Simulation summary

orthorhombic ordered WS1.5Te0.5 (No. 44), under biaxial strain of +1.6% in the (010) plane | PBE+D3(BJ) | volume 19.9 Å³ per atom